r²SCAN+rVV10 gives the (010) surface of In3AsS3 (Cm) (10.1 Å film) an ionization potential of 5.8 eV.
HSE predicts that the (100) surface of CrNa2KO4 (I-42m, no. 121) (11.5 Å thick layer) has an ionization potential of 5.5 eV.
HISS predicts that the (001) surface of Pb2UTeO8 (P2_1/c, no. 14) (4.0 Å thick layer) has an ionization potential of 7.2 eV.
r²SCAN+D3(BJ)-ATM gives the (001) surface of LiKO (Cmce, no. 64) (6.4 Å thick layer) an ionization potential of 4.0 eV.
r²SCAN+rVV10 gives the (11-20) surface of SrRuFeO6 (P312) (7.6 Å film) an ionization potential of 6.2 eV.
rVV10 gives a 2D slab of ZrGeSeTe3 (Cmc2_1, no. 36) (2-layer) an ionization potential of 4.9 eV.
HSE12 predicts that a 2D slab of SnHf2Se6 (P-31m, no. 162) (4-layer) has an ionization potential of 6.5 eV.
DFT-LDA gives a (11-20)-oriented film of Al2InNAs2 (~8 Å thick, indexed on the ordered crystal's axes) an ionization potential of 5.4 eV.
HSE gives the (110) surface of InGaAlP3 (Cmc21) (7.7 Å film) an ionization potential of 6.0 eV.
GGA-PBEsol predicts that neutral antisite selenium on the indium sublattice (site 7 of 8) in a sheet of In8Te2Se3S3 (supercell size: 32 atoms) (remark: doubtful: the cell, or its vacuum, may be too small for this result) has an ionization potential of 5.1 eV.
HSE gives the (010) surface of La3NPBi (P21/m) (8.6 Å film) an ionization potential of 3.2 eV.
r²SCAN predicts that the (100) surface of Zr2Sr2Sb2OF2 (I4/mmm, no. 139) (4.3 Å thick layer) has an ionization potential of 3.1 eV.
r²SCAN+rVV10 predicts that the (100) surface of Zn2Cd3Se2Te3 (Imm2, no. 44) (8.7 Å thick layer) has an ionization potential of 5.5 eV.
r²SCAN gives the (001) surface of silver selenate (Fddd, no. 70) (6.3 Å thick layer) an ionization potential of 6.9 eV.
HSE gives the (100) surface of InSr2As2 (Cmc2_1, no. 36) (8.6 Å thick layer) (remark: doubtful: this k-mesh is coarse for a metal) an ionization potential of 3.9 eV.
mBEEF gives the (010) surface of ZnCdMgTe3 (Cm, no. 8) (4.5 Å thick layer) an ionization potential of 6.0 eV.
HSE predicts that the (100) surface of Cs4Cl3Br (I4/mmm, no. 139) (3.5 Å thick layer) has an ionization potential of 6.2 eV.
SG4 gives the (11-20) surface of KAcSeTe (R3m) (9.3 Å film) an ionization potential of 4.3 eV.
DFT-LDA predicts that the (001) surface of yttrium(III) telluride (Fddd, no. 70) (6.4 Å thick layer) has an ionization potential of 5.0 eV.
v2-sregTM gives the (11-20) surface of BiCuBa (P-6m2, no. 187) (11.6 Å thick layer) an ionization potential of 3.3 eV.
HSE predicts that the (11-20) surface of Na5HCl4 (R-3m, no. 166) (3.9 Å thick layer) has an ionization potential of 5.8 eV.
DFT-LDA predicts that a 2D slab of CaPS3 (R-3, no. 148) (3-layer) has an ionization potential of 7.0 eV.
r²SCAN gives the (11-20) surface of Cd4MgS5 (R3m, no. 160) (4.1 Å thick layer) an ionization potential of 6.3 eV.
HSE predicts that the (11-20) surface of PdLaP (P6_3/mmc, no. 194) (6.3 Å thick layer) has an ionization potential of 3.6 eV.
GGA-PBEsol predicts that the (10-10) surface of Li4SrBi2 (R-3m) (6.9 Å film) has an ionization potential of 3.2 eV.
r²SCAN+D3(BJ)-ATM gives the (11-20) surface of Al4InAsSb4 (R3m, no. 160) (8.7 Å thick layer) an ionization potential of 5.1 eV.
rev-vdW-DF2 gives a 2D slab of LaHBr2 (P6_3/mmc, no. 194) (1-layer) an ionization potential of 7.3 eV.
TASK predicts that the (010) surface of aluminum niobate (P2_12_12, no. 18) (7.4 Å thick layer) has an ionization potential of 6.6 eV.
r²SCAN+D3(BJ)-ATM predicts that the (110) surface of Sr2OTe (Cmcm, no. 63) (8.1 Å thick layer) has an ionization potential of 4.3 eV.
TASK predicts that the (110) surface of BiNa2Rb (Fm-3m, no. 225) (16.9 Å thick layer) has an ionization potential of 2.4 eV.
r²SCAN gives a fluorine substitutional on chlorine in a sheet of CdClI (site fraction 1/12) (remark: doubtful) an ionization potential of 6.7 eV.
r²SCAN+rVV10 predicts that a 2D slab of scandium(III) selenide (R-3m, no. 166) (1-layer) has an ionization potential of 6.7 eV.